formula; case; functional; remark; non-dissociative adsorption energy (negative if bound) [eV]
amorphous SiO2 with 4.1 OH/nm²; "(1-ethyl-1,4-cyclohexadiene)(ethylbenzene)ruthenium adsorbed on a full inhibitor layer of butylphosphonic acid (bound by BuPO3H2 + OH* → PC4H10O3* + H2O; 3.4 per nm²), less one molecule per cell,, lateral cell area: 1.45 nm²"; r2SCAN+rVV10; "not checked against measurements; one patch of a glass that a learned potential made; the slab has a lower form"; -0.94
a-Si3N4 with 4.3 NH2/nm² and 4.3 NH/nm²; "Mo(CO)6 adsorbed on a full inhibitor layer of 2,2,6,6-tetramethyl-3,5-heptanedione (enol) (bound by Hthd + NH2* → C11H19O2* + NH3; 1.7 per nm²), less one molecule per cell,, lateral cell area: 1.16 nm²"; optB88-vdW//r2SCAN+rVV10; "not checked against measurements; one patch of a glass that a learned potential made; the reference layer relaxed to a lower form; the slab has a lower form"; -0.84
bare TiN(100); "MoO2Cl2 adsorbed on a full inhibitor layer of butyltrihydroxysilane (bound by Si(nBu)(OH)3 → SiC4H11O3* + ½ H2; 5.6 per nm²), less one molecule per cell,, 1.78 nm² cell"; optB88-vdW//r2SCAN+rVV10; "not checked against measurements; includes a rearrangement of the surface; it binds more strongly between the inhibitors"; -1.04
bare W(110); "trimethylaluminium adsorbed on a full inhibitor layer of bis(dimethylamino)dimethylsilane (bound by SiMe2(NMe2)2 → SiC4H12N* + C2H6N*; 1.3 per nm²), less one molecule per cell,, 1.48 nm² cell"; rev-vdW-DF2//r2SCAN+rVV10; not checked against measurements; -1.89
clean (0001) surface of ruthenium; "tricarbonyl(2,3-dimethylbutadiene)ruthenium adsorbed on a full inhibitor layer of bis(dimethylamino)dimethylsilane (bound by SiMe2(NMe2)2 → SiC6H17N2* + ½ H2; 1.9 per nm²), less one molecule per cell,, lateral cell area: 1.57 nm²"; rev-vdW-DF2//r2SCAN+rVV10; not checked against measurements; -3.16
amorphous Al2O3 with 7.2 OH per nm²; "MoO2Cl2 adsorbed on a full inhibitor layer of dichlorodimethylsilane (bound by SiMe2Cl2 + H* → SiC2H6Cl* + HCl; 3.6 per nm²), 1.11 nm² cell"; HSE06-D3(BJ)//r2SCAN+rVV10; "not checked against measurements; one patch of a glass that a learned potential made; the slab has a lower form"; -0.54
amorphous HfO2 with 6.7 OH per nm²; C6H6 adsorbed, 1.19 nm² cell; rev-vdW-DF2//r2SCAN+rVV10; "not checked against measurements; one patch of a glass that a learned potential made"; -0.59